First-principles data

* P on the W site at the coincidence interface between tetragonal WSi2(110) and N-terminated TiN(111), 0.71 nm² of interface per solute atom, surface cell ratio 4:9, relative rotation 0.2°, residual TiN strain 1.2% / 0.4%: r²SCAN (remark: not checked against measurements; an idealized interface, with no sites tried inside the TiN; may depend strongly on the coverage; the fracture surfaces are metastable) free-surface segregation energy from a substitutional site in bulk WSi2 (negative if bound) (solute on the WSi2 fracture surface) -8.14 eV